[r2SCAN meta-GGA] Ba-Rh-Au-Ga compound Ba2RhAuGa in P4/nmm: field gradient Vzz (Rh) = 3.94 ×10²¹ V/m², field gradient's asymmetry (Rh) = 0.00, field gradient Vzz (Ga) = 1.97 ×10²¹ V/m², field gradient's asymmetry (Ga) = 0.00, quadrupole coupling size (Ga) = 8.14 MHz, highest NQR line (Ga) = 4.07 MHz
[r2SCAN meta-GGA] K4V(CN)6 in P21/c: electron mass (at 2° from c) = 1.1 m_e, electron mass (at 2° from the normal to the bc plane) = 3.0 m_e
[r2SCAN+U] GaMnCaSrO5 in C2: shear modulus = 64.5 GPa, Young's modulus = 166 GPa, Poisson ratio = 0.29, density = 4.80 g/cm³, hydrostatic bulk modulus = 132 GPa, universal anisotropy index = 0.18
[r2SCAN+U+rVV10] aluminum titanium chloride Al2TiCl8 in C2/c: gap slope with pressure = -61.2 meV/GPa, calculated gap slope with log volume = 0.71 eV, calculated least direct gap slope with log volume = 0.49 eV, log moment slope with log volume = 0.00, hydrostatic bulk modulus = 11.6 GPa
[r2SCAN+U] Np2O4F in C2/m: mean Bader charge (Np) = 2.70 e, mean Bader charge (O) = -1.17 e, mean Bader charge (F) = -0.74 e
[r2SCAN+rVV10] Ba2RhCu in R3m: permittivity at 633 nm (ε1) = 3.0, permittivity at 633 nm (ε2) = 12
[r2SCAN+rVV10] K6ICl5 in C2/m: electron mass (along a) = 0.43 m_e, electron mass (normal to the ab plane) = 0.43 m_e, electron mass (along b) = 0.44 m_e
[r2SCAN+rVV10] C21H13N3O2 in P-1: formation energy = -0.03 eV per atom
[r2SCAN shifted to the HSE06 gap] iron arsenide FeAs4 in C2/c: refractive index at long wavelengths = 4.05, electronic permittivity = 16.4, refractive index at 589 nm = 4.91, birefringence at long wavelengths = 0.180, birefringence at 589 nm = 0.062, onset of direct absorption at 1 per μm = 1.64 eV
[r2SCAN meta-GGA] Y-Pd-In compound Y3Pd4In7 in C2/m: electrons per atom (filled shells, In 5p) = 2.2, band centre from the Fermi level (filled shells, In 5p) = -2.98 eV
[r2SCAN meta-GGA] Sc2MgZr3 in Cmcm: mean Bader basin volume (Sc) = 16.4 Å³, mean Bader basin volume (Mg) = 12.9 Å³, mean Bader basin volume (Zr) = 32.0 Å³
[r2SCAN meta-GGA] Pd-Pt-Cu compound Pd2Pt4Cu in C2/m: mean Bader charge (Pd) = 0.05 e, mean Bader charge (Pt) = -0.12 e, mean Bader charge (Cu) = 0.40 e
[r2SCAN+rVV10] platinum tin bismuth selenide PtSn2Bi2Se2 in C2/m: mean interband ε2 from 800 to 2500 nm = 25
[r2SCAN meta-GGA] Ca-Au-Sn compound CaAu6Sn in P-1: volume = 20.4 Å³ per atom
[r2SCAN meta-GGA] Ba2AuGa3 in Fmmm: electrons per atom (filled shells, Ba 5p) = 6.0, band centre from the Fermi level (filled shells, Ba 5p) = -13.76 eV, electrons per atom (filled shells, Au 5d) = 9.7, band centre from the Fermi level (filled shells, Au 5d) = -4.60 eV, electrons per atom (filled shells, Ga 4s) = 1.3, band centre from the Fermi level (filled shells, Ga 4s) = -6.15 eV
[r2SCAN meta-GGA] La-Sc-Ru compound LaSc5Ru4 in P4/mmm: electrons per atom (filled shells, La 5d) = 2.6, band centre from the Fermi level (filled shells, La 5d) = -1.03 eV, electrons per atom (filled shells, La 4f) = 0.1, band centre from the Fermi level (filled shells, La 4f) = -0.63 eV, electrons per atom (filled shells, Sc 3d) = 1.8, band centre from the Fermi level (filled shells, Sc 3d) = -1.76 eV